Cd2HgSeTe2 (No. 156) by hybrid DFT (HSE06) -> calculated energy gap 0.68 eV
BaAuSiGe2 (No. 107) by HSEsol+SOC -> calculated energy gap 0.00 eV
zirconium tantalum nitride (Zr3TaN) (No. 221) by HISS+SOC -> calculated energy gap 0.00 eV
Ga2GeSe (I-42d), on the lattice of Ga2GeS by optB88-vdW -> calculated energy gap 0.68 eV
TiSi2C3 (No. 156) by hybrid DFT (HSE06) -> calculated energy gap 1.96 eV
ordered HgS0.25Se0.75 (No. 8), cell parameters taken from Cd4SSe3 by revM11 -> calculated energy gap 3.95 eV
Ag2Au2SnPbO4 (No. 5), (001) biaxial strain, ε = +1% by DD-r²SCANH -> calculated energy gap 1.81 eV
ordered Cd0.6Mg0.4S0.6Se0.4 (No. 160) by LAK -> calculated energy gap 2.40 eV
ordered In0.75Al0.25Sb (No. 25) by rev-vdW-DF2 -> calculated energy gap 0.00 eV
HfSSe (P21/m) by r²SCAN+rVV10 -> calculated energy gap 1.01 eV
Ba-In compound Ba5In (No. 123), (100) biaxial strain, ε = -2.4% by DFT-PBEsol -> calculated energy gap 0.00 eV
lithium strontium thallium chloride (LiSrTlCl6) (No. 149) by DFT (r2SCAN) -> calculated energy gap 2.29 eV